Simulation summary

* Mn<sub>2</sub>FeAl<sub>3</sub> (P4/mmm): Meep, on r²SCAN wire-grid extinction ratio (ER) at λ = 248 nm 33.5 dB, TM transmittance of the wire-grid polarizer at 248 nm 44 %
* Hg2CdTe3 (Imm2), temperature: 300: Boltzmann equation in r²SCAN+rVV10 ⟨Γ/ω⟩ (phonon BTE, r2SCAN, 300 K) 6.53 %, relative coherence contribution to the lattice thermal conductivity at 300 K (BTE, r2SCAN) 12.16 %
* PaCF (C2/m): hybrid DFT (HSE06) calculated minimum direct band gap 0.87 eV
* MnSnF<sub>6</sub> (R-3), temperature: 300: Boltzmann equation in the hybrid HSE06 average phonon linewidth as a percentage of frequency at 300 K from a BTE calculation at the HSE06 level 5.77 %, ratio of coherences' conductivity κ<sub>C</sub> to total lattice thermal conductivity at 300 K (Boltzmann equation, HSE06) 24.32 %
* AlB2-type CaGa<sub>2</sub> (P6/mmm): DFT (r2SCAN) bulk modulus B 50 GPa
* NbCuGe (Pnma), (112) face: DFT (r2SCAN) vacuum work function 4.66 eV
* TaWB2 (Amm2): DFT (r2SCAN) root mean square Fermi velocity 7.13 10⁵ m/s, plasma frequency along the a axis 6.57 eV, ω<sub>p</sub> (E ∥ b) 5.58 eV, plasma energy along the c direction 6.85 eV
* GaAlSbAs (R3m): r²SCAN+rVV10, harmonic square root of the one-axis MSD of antimony atoms at 298 K from vdW-corrected r²SCAN 0.0967 Å
* LiBi4Nb3O14 (C2/c), (11-1) surface: r²SCAN+rVV10 surface energy σ 0.99 J/m^2
* Y<sub>4</sub>ZrN<sub>5</sub> (C2/m), spin-orbit: if heavy: linear response in r²SCAN λ<sub>ep</sub> 0.31
* 2H-SnS<sub>2</sub>: HSE06+D3 calculated minimum direct band gap 2.84 eV, calculated E<sub>g</sub>^SOC 2.19 eV, crystallographic density D<sub>x</sub> 4.65 g/cc, decomposition energy (negative if stable) -81 meV per atom [observed: smallest direct gap = 2.88 eV (CdI2 type, single crystal, forbidden direct transitions, optical absorption), band gap = 2.1 eV (n-type), density = 4.5 g/cm³ (288 to 298 K)]
* Mg<sub>5</sub>SeS<sub>4</sub> (I4/mmm): HSE06 with spin-orbit coupling m*<sub>DOS</sub>,e (n side) 0.71 m0, calculated smallest vertical gap relative to the band gap E<sub>g</sub> 0.14 eV
* Th3In2C (P4132), (210) surface: DFT (r2SCAN) vacuum work function 3.06 eV
* Sc5AsSe5 (C2/m): r²SCAN+rVV10 formation energy per atom -1.91 eV atom⁻¹
* ZrAsTe (Immm): DFT (r2SCAN) (remark: without scattering by electrons; metallic, and in good metals electrons carry most of the heat; the lattice part leaves out scattering by electrons, so may be too high) BTE-calculated LTC along the a axis at 300 K using r2SCAN 15.19 W m-1 K-1, lattice thermal conductivity along the b axis at 300 K (BTE, r2SCAN) 6.41 W m-1 K-1, c-axis lattice thermal conductivity at 300 K from the Boltzmann transport equation with r2SCAN 8.52 W m-1 K-1, r2SCAN-BTE orientationally averaged lattice thermal conductivity at 300 K in the isotopically pure limit 10.45 W m-1 K-1, highest principal lattice thermal conductivity (LTC) at 300 K from an r2SCAN phonon BTE calculation 15.19 W m-1 K-1
* Ba<sub>2</sub>In<sub>2</sub>Bi<sub>3</sub> (C2/m): DFT (r2SCAN) crystallographic density D<sub>x</sub> 7.00 g/cc, decomposition energy (negative if stable) 23 meV per atom, cohesive energy E<sub>c</sub> 2.95 eV atom⁻¹, DOS at the Fermi level 0.19 per eV per atom